DFT results

HgPtSr2 (space group #160) was studied in DFT (PBEsol), where its lowest optical phonon at the zone centre (negative if imaginary) equals 48.81 cm⁻¹.

GaNb4C2P (space group #187) was studied in DFT (PBEsol), where its lowest optical phonon at the zone centre (negative if imaginary) equals 106.7 cm⁻¹, its reflectance at 589 nm equals 50.76 %, its refractive index at 589 nm equals 3.893, its extinction coefficient at 589 nm equals 2.772, its refractive index at 193 nm equals 2.189 and its extinction coefficient at 193 nm equals 2.564.

AlMn5Si4 (space group #123) was studied in PET-OMat-S (machine-learned potential) (remark: doubtful: it relaxed to a cell whose proportions differ from the given one's by over 8%), where its lowest optical phonon at the zone centre (negative if imaginary) equals 84.45 cm⁻¹.

C3H6N8O (space group P21/c) (at 2 GPa) was studied in rVV10, where its lowest optical phonon at the zone centre (negative if imaginary) equals 58.13 cm⁻¹.

Within DFT (PBEsol), MgBa2Se2F2 (space group #115) is found to have a lowest optical phonon at the zone centre (negative if imaginary) of 72.46 cm⁻¹, a mean electronic relative permittivity of 4.426, a long-wavelength refractive index (mean over directions) of 2.104 and a birefringence (extraordinary less ordinary index) of -0.138.

Within DFT (PBEsol), IrRu7W2 (space group #156) is found to have a lowest optical phonon at the zone centre (negative if imaginary) of 47.15 cm⁻¹.

Within DFT (PBEsol), ordered CdS0.5Se0.25Te0.25 (space group #156) (uniaxial strain ε = -3% along [0001]) is found to have a lowest optical phonon at the zone centre (negative if imaginary) of 23.12 cm⁻¹.

Within HSE06+D3(BJ), C5H4N2O2 (space group #11) (at 1 GPa) is found to have a lowest optical phonon at the zone centre (negative if imaginary) of 44.37 cm⁻¹.

Within DFT-LDA, Li7Pt2 (space group P-31m) is found to have a lowest optical phonon at the zone centre (negative if imaginary) of 79.83 cm⁻¹.

Within r2SCAN+D3(BJ), CBr4N2S3 (space group #33) (at 2 GPa) is found to have a lowest optical phonon at the zone centre (negative if imaginary) of 36.63 cm⁻¹.

Within r2SCAN+D3(BJ), C4H3Cl2NS (space group #14) (at 1.5 GPa) is found to have a lowest optical phonon at the zone centre (negative if imaginary) of 22.80 cm⁻¹.

Within DFT (PBEsol), ordered In0.5Al0.5BN2 (space group #121) is found to have a lowest optical phonon at the zone centre (negative if imaginary) of 248.5 cm⁻¹, a mean electronic relative permittivity of 5.883, a long-wavelength refractive index (mean over directions) of 2.425 and a birefringence (extraordinary less ordinary index) of 0.070.

NiTiGe (space group #129) was studied in MACE-MPA-0 (machine-learned potential), where its lowest optical phonon at the zone centre (negative if imaginary) equals 115.5 cm⁻¹.

Within DFT (PBEsol), AgPS2 (space group #99) is found to have a lowest optical phonon at the zone centre (negative if imaginary) of -224.7 cm⁻¹.

Within DFT (PBEsol), Zn2CaO3 (space group #71) is found to have a lowest optical phonon at the zone centre (negative if imaginary) of -123.9 cm⁻¹, a mean electronic relative permittivity of 4.702 and a long-wavelength refractive index (mean over directions) of 2.168.

Within DFT (PBEsol), Al2NiIr2MnSc2 (space group #115) is found to have a lowest optical phonon at the zone centre (negative if imaginary) of 97.41 cm⁻¹.